| Crystal | System | Theory | Remark | Minimum I-Y distance between adsorbate I and surface Y [Å] | Minimum H-Y distance between adsorbate H and surface Y [Å] | Minimum Si-O distance between adsorbate Si and surface O [Å] | Largest change in I-Si bond length on adsorption [Å] | Largest change in Si-H bond length on adsorption [Å] |
|---|---|---|---|---|---|---|---|---|
| adsorption system of SiH2I2 on hydroxylated Y2O3(111) (bixbyite), 3.1 bridging OH nm^-2 | associative (non-dissociative) adsorption at 0.52 nm⁻² | r2SCAN+rVV10 | at best metastable, as a reacted form is lower in r2SCAN+rVV10 | 3.41 | 2.38 | 1.69 | 0.222 | 0.046 |